DFT (r2SCAN) run on amorphous Ga-Zn oxide (Ga:Zn = 2:1), O atom (bonded to 1 Ga and 2 Zn; 3.26 Å from the defect) at interstitial H (charge +1; as a hydroxyl; nearest metals Ga at 2.2 Å, Ga at 2.4 Å, Ga at 2.6 Å, Ga at 3.1 Å and Zn at 3.3 Å) (remark: such values missed their lab check; a learned potential made the glass) finished: C_Q(¹⁷O) = 5.42 MHz, asymmetry ηQ of the quadrupole coupling tensor = 0.39
HSE06 on r2SCAN geometries run on amorphous gallium zinc oxide with an atomic Ga:Zn ratio of 5:1, O atom (bonded to 3 Ga; 2.72 Å from the defect) at an O vacancy holding two H (charge 0; as two H on metals; the missing O was bonded to 3 Ga; nearest metals Ga at 1.9 Å, Ga at 2.1 Å, Ga at 2.6 Å, Ga at 3.0 Å and Ga at 3.4 Å) (remark: such values missed their lab check; a learned potential made the glass) finished: C_Q(¹⁷O) = 6.62 MHz
HSE06 on r2SCAN geometries run on amorphous indium gallium oxide with an atomic In:Ga ratio of 1:5, O atom (bonded to 3 Ga at 1.82 to 1.97 Å) (the higher in coupling of 2 such), no defects, quench #7 (remark: such values missed their lab check; a learned potential made the glass) finished: C_Q(¹⁷O) = 4.26 MHz
HSE06 on r2SCAN geometries run on amorphous phase of In-Ga-Zn-O with 1:3:6 cation stoichiometry, O atom (bonded to 2 Ga and 1 Zn; to 1 Ga and 2 Zn without the defect; 2.52 Å from the defect) at an O vacancy with one H 2.9 Å away (charge -1; as H on metal; the missing O was bonded to 1 Ga and 3 Zn; the metals nearest to the vacant site are Zn at 1.7 Å, Ga at 1.7 Å, Zn at 1.7 Å, Zn at 2.6 Å and Zn at 2.9 Å) (remark: such values missed their lab check; a learned potential made the glass; metals trap two of the electrons, and in HSE06 such forms are almost never as stable as charge +1) finished: C_Q(¹⁷O) = 5.62 MHz
DFT (r2SCAN) run on amorphous In-Ga-Zn oxide (In:Ga:Zn = 2:1:2), O atom (bonded to 1 In and 2 Ga; 3.02 Å from the defect) at an O vacancy (charge +2; the missing O was bonded to 2 In, 1 Ga and 1 Zn; nearest metals Zn at 2.0 Å, Ga at 2.5 Å, In at 2.6 Å, In at 2.7 Å and Ga at 2.8 Å) (remark: such values missed their lab check; a learned potential made the glass) finished: C_Q(¹⁷O) = 5.32 MHz, asymmetry ηQ of the quadrupole coupling tensor = 0.32
HSE06 on r2SCAN geometries run on amorphous phase of In-Ga-Zn-O with 3:2:1 cation stoichiometry, O atom (bonded to 1 In and 2 Ga; 2.71 Å from the defect) at an O vacancy with one H 2.3 Å away (charge -1; as H on metal; the missing O was bonded to 2 In and 2 Ga; the metals nearest to the vacant site are In at 1.8 Å, Ga at 2.2 Å, In at 2.4 Å, Ga at 2.4 Å and In at 2.8 Å) (remark: such values missed their lab check; a learned potential made the glass; metals trap two of the electrons, and in HSE06 such forms are almost never as stable as charge +1) finished: C_Q(¹⁷O) = 5.51 MHz
HSE06 on r2SCAN geometries run on amorphous indium zinc oxide with an atomic In:Zn ratio of 1:3, O atom (bonded to 1 In and 3 Zn; 3.53 Å from the defect) at interstitial H (charge -1; as H on metal; nearest metals Zn at 1.6 Å, In at 1.9 Å, Zn at 2.7 Å, Zn at 3.0 Å and Zn at 3.1 Å) (remark: such values missed their lab check; a learned potential made the glass; usually not the lowest form at this charge) finished: C_Q(¹⁷O) = -2.10 MHz
HSE06 on r2SCAN geometries run on amorphous phase of In-Ga-Zn-O with 1:3:2 cation stoichiometry, O atom (bonded to 1 In, 2 Ga and 1 Zn; to 2 Ga and 1 Zn without the defect; 3.28 Å from the defect) at an O vacancy holding one H (charge -1; as H on metal; the missing O was bonded to 2 Ga and 1 Zn; nearest metals Ga at 1.5 Å, Ga at 1.7 Å, Zn at 2.3 Å, Ga at 3.2 Å and Ga at 3.3 Å) (remark: such values missed their lab check; a learned potential made the glass; metals trap two of the electrons, and in HSE06 such forms are almost never as stable as charge +1) finished: C_Q(¹⁷O) = -3.32 MHz
DFT (r2SCAN) run on amorphous gallium zinc oxide with an atomic Ga:Zn ratio of 1:5, O atom (bonded to 1 Ga and 3 Zn at 1.83 to 2.20 Å), no defects, quench #3 (remark: such values missed their lab check; a learned potential made the glass) finished: C_Q(¹⁷O) = 5.17 MHz, asymmetry ηQ of the quadrupole coupling tensor = 0.21
DFT (r2SCAN) run on amorphous Ga-Zn oxide (Ga:Zn = 1:1), O atom (bonded to 2 Ga and 1 Zn; 2.92 Å from the defect) at an O vacancy holding one H (charge +1; as H on metal; the missing O was bonded to 2 Ga and 1 Zn; nearest metals Ga at 1.8 Å, Zn at 2.0 Å, Ga at 3.1 Å, Ga at 3.5 Å and Zn at 3.6 Å) (remark: such values missed their lab check; a learned potential made the glass) finished: C_Q(¹⁷O) = 4.52 MHz, asymmetry ηQ of the quadrupole coupling tensor = 0.63
DFT (r2SCAN) run on amorphous phase of In-Ga-Zn-O with 10:1:1 cation stoichiometry, O atom (bonded to 4 In; 3.25 Å from the defect) at interstitial H (charge -1; as a hydroxyl; nearest metals In at 2.7 Å, In at 2.8 Å, In at 2.8 Å, In at 3.0 Å and In at 3.0 Å) (remark: such values missed their lab check; a learned potential made the glass; metals trap two of the electrons, and in HSE06 such forms are almost never as stable as charge +1; includes a lasting rearrangement of the glass) finished: C_Q(¹⁷O) = 3.76 MHz, asymmetry ηQ of the quadrupole coupling tensor = 0.76
DFT (r2SCAN) run on amorphous indium gallium oxide with an atomic In:Ga ratio of 2:1, O atom (bonded to 4 In at 2.07 to 2.44 Å), no defects, quench #8 (remark: such values missed their lab check; a learned potential made the glass) finished: C_Q(¹⁷O) = -0.82 MHz, asymmetry ηQ of the quadrupole coupling tensor = 0.63
DFT (r2SCAN) run on amorphous In-Zn oxide (In:Zn = 2:1), O atom (bonded to 4 In at 2.10 to 2.19 Å), defect-free, quenched sample 7 (remark: such values missed their lab check; a learned potential made the glass) finished: C_Q(¹⁷O) = 1.60 MHz, asymmetry ηQ of the quadrupole coupling tensor = 0.81
LAK on r2SCAN geometries run on amorphous indium gallium oxide with an atomic In:Ga ratio of 3:1, O atom (bonded to 3 In; 3.07 Å from the defect) at an O vacancy with one H 3.7 Å away (charge -1; as H on metal; the missing O was bonded to 2 In and 1 Ga; the metals nearest to the vacant site are In at 2.0 Å, In at 2.0 Å, In at 3.4 Å, In at 3.4 Å and In at 3.5 Å) (remark: such values missed their lab check; a learned potential made the glass; metals trap two of the electrons, and in HSE06 such forms are almost never as stable as charge +1) finished: C_Q(¹⁷O) = 5.07 MHz
HSE06 on r2SCAN geometries run on amorphous In-Ga-Zn oxide (In:Ga:Zn = 2:3:1), O atom (bonded to 3 In; 2.86 Å from the defect) at an O vacancy holding one H (charge +1; as H on metal; the missing O was bonded to 2 In, 1 Ga and 1 Zn; nearest metals Ga at 2.1 Å, In at 2.2 Å, Zn at 2.3 Å, In at 2.9 Å and Ga at 3.5 Å) (remark: such values missed their lab check; a learned potential made the glass) finished: C_Q(¹⁷O) = 5.21 MHz
DFT (r2SCAN) run on amorphous phase of In-Ga-Zn-O with 2:1:3 cation stoichiometry, O atom (bonded to 2 In, 1 Ga and 1 Zn at 1.94 to 2.42 Å), no defects, quench #4 (remark: such values missed their lab check; a learned potential made the glass) finished: C_Q(¹⁷O) = 2.06 MHz, asymmetry ηQ of the quadrupole coupling tensor = 0.78
HSE06 on r2SCAN geometries run on amorphous In2O3, O atom (neighbours In at 2.11 Å (which has 5 O), In at 2.14 Å (5 O), In at 2.33 Å (6 O), In at 2.39 Å (6 O); 2.53 Å from the defect) at an O vacancy (charge +2; the missing O was bonded to 3 In; nearest metals In at 2.3 Å, In at 2.3 Å, In at 2.6 Å, In at 3.0 Å and In at 3.5 Å) (remark: such values missed their lab check; a learned potential made the glass; includes a lasting rearrangement of the glass) finished: C_Q(¹⁷O) = 4.19 MHz, asymmetry ηQ of the quadrupole coupling tensor = 0.33
HSE06 on r2SCAN geometries run on amorphous phase of In-Ga-Zn-O with 1:4:1 cation stoichiometry, O atom (bonded to 2 Ga and 2 Zn at 1.82 to 2.31 Å), no defects, quench #3 (remark: such values missed their lab check; a learned potential made the glass; the sign means little, as η is near 1) finished: C_Q(¹⁷O) = -4.50 MHz
DFT (r2SCAN) run on amorphous indium zinc oxide with an atomic In:Zn ratio of 1:2, O atom (bonded to 1 In and 3 Zn; 3.29 Å from the defect) at an O vacancy (charge 0; the missing O was bonded to 1 In and 3 Zn; nearest metals Zn at 1.5 Å, Zn at 1.7 Å, Zn at 1.8 Å, In at 2.8 Å and In at 2.9 Å) (remark: such values missed their lab check; a learned potential made the glass) finished: C_Q(¹⁷O) = -3.33 MHz, asymmetry ηQ of the quadrupole coupling tensor = 0.79
DFT (r2SCAN) run on amorphous indium zinc oxide with an atomic In:Zn ratio of 5:1, O atom (bonded to 3 In at 2.10 to 2.13 Å), no defects, quench #6 (remark: such values missed their lab check; a learned potential made the glass) finished: C_Q(¹⁷O) = 4.28 MHz, asymmetry ηQ of the quadrupole coupling tensor = 0.67
DFT (r2SCAN) run on amorphous In-Ga oxide (In:Ga = 1:1), O atom (bonded to 3 In; 2.70 Å from the defect) at an O vacancy with one H 3.7 Å away (charge -1; as H on metal; the missing O was bonded to 1 In and 2 Ga; the metals nearest to the vacant site are In at 1.5 Å, In at 2.0 Å, In at 2.4 Å, In at 3.3 Å and Ga at 3.3 Å) (remark: such values missed their lab check; a learned potential made the glass; it may ionize in a larger cell; metals trap two of the electrons, and in HSE06 such forms are almost never as stable as charge +1) finished: C_Q(¹⁷O) = 4.85 MHz, asymmetry ηQ of the quadrupole coupling tensor = 0.12
DFT (r2SCAN) run on amorphous phase of In-Ga-Zn-O with 1:2:1 cation stoichiometry, O atom (bonded to 1 In, 1 Ga and 1 Zn; 3.22 Å from the defect) at an O vacancy (charge 0; the missing O was bonded to 1 In, 1 Ga and 1 Zn; nearest metals Ga at 1.7 Å, In at 1.8 Å, Zn at 1.9 Å, Ga at 3.7 Å and In at 4.0 Å) (remark: such values missed their lab check; a learned potential made the glass) finished: C_Q(¹⁷O) = 4.23 MHz, asymmetry ηQ of the quadrupole coupling tensor = 0.48
LAK on r2SCAN geometries run on amorphous indium zinc oxide with an atomic In:Zn ratio of 1:1, O atom (bonded to 2 In and 2 Zn; 3.59 Å from the defect) at an O vacancy (charge +2; the missing O was bonded to 2 In and 2 Zn; nearest metals Zn at 2.1 Å, Zn at 2.2 Å, In at 2.3 Å, In at 2.8 Å and In at 3.3 Å) (remark: such values missed their lab check; a learned potential made the glass) finished: C_Q(¹⁷O) = 3.35 MHz
DFT (r2SCAN) run on amorphous InGaZnO4 (cooled at 3 K/ps), O atom (bonded to 1 In and 3 Zn; 3.73 Å from the defect) at interstitial H (charge +1; as a hydroxyl; nearest metals Ga at 2.2 Å, Zn at 2.4 Å, Zn at 2.4 Å, Zn at 2.5 Å and In at 2.7 Å) (remark: such values missed their lab check; a learned potential made the glass) finished: C_Q(¹⁷O) = 2.43 MHz, asymmetry ηQ of the quadrupole coupling tensor = 0.55
DFT (r2SCAN) run on amorphous phase of In-Ga-Zn-O with 3:1:1 cation stoichiometry, O atom (bonded to 1 In, 1 Ga and 1 Zn; 3.89 Å from the defect) at interstitial H (charge -1; as H on metal; nearest metals Ga at 1.8 Å, In at 1.9 Å, Zn at 3.0 Å, In at 3.4 Å and In at 3.4 Å) (remark: such values missed their lab check; a learned potential made the glass; usually not the lowest form at this charge) finished: C_Q(¹⁷O) = 5.26 MHz, asymmetry ηQ of the quadrupole coupling tensor = 0.31
HSE06 on r2SCAN geometries run on am-Ga₂O₃, O atom (bonded to 3 Ga; 3.45 Å from the defect) at an O vacancy (charge 0; the missing O was bonded to 3 Ga; nearest metals Ga at 1.7 Å, Ga at 1.7 Å, Ga at 2.1 Å, Ga at 3.1 Å and Ga at 3.2 Å) (remark: such values missed their lab check; a learned potential made the glass) finished: C_Q(¹⁷O) = 5.79 MHz
HSE06 on r2SCAN geometries run on amorphous In-Ga-Zn oxide (In:Ga:Zn = 1:1:4), O atom (bonded to 1 In, 1 Ga and 2 Zn; 3.83 Å from the defect) at an O vacancy (charge 0; the missing O was bonded to 2 Ga and 2 Zn; nearest metals Ga at 1.5 Å, Ga at 1.6 Å, Zn at 2.5 Å, Zn at 2.8 Å and Zn at 3.3 Å) (remark: such values missed their lab check; a learned potential made the glass; includes a lasting rearrangement of the glass) finished: C_Q(¹⁷O) = -3.52 MHz
HSE06 on r2SCAN geometries run on amorphous phase of In-Ga-Zn-O with 5:1:6 cation stoichiometry, O atom (bonded to 2 In and 2 Zn; 3.37 Å from the defect) at an O vacancy (charge +2; the missing O was bonded to 1 In and 2 Zn; nearest metals In at 2.2 Å, Zn at 2.7 Å, Zn at 2.8 Å, Zn at 2.8 Å and Zn at 3.0 Å) (remark: such values missed their lab check; a learned potential made the glass; includes a lasting rearrangement of the glass) finished: C_Q(¹⁷O) = 1.83 MHz
HSE06 on r2SCAN geometries run on amorphous indium gallium oxide with an atomic In:Ga ratio of 1:2, O atom (bonded to 1 In and 2 Ga; 3.77 Å from the defect) at interstitial H (charge +1; as a hydroxyl; nearest metals Ga at 2.3 Å, Ga at 2.7 Å, In at 2.7 Å, Ga at 2.8 Å and Ga at 2.9 Å) (remark: such values missed their lab check; a learned potential made the glass; includes a lasting rearrangement of the glass) finished: C_Q(¹⁷O) = 6.27 MHz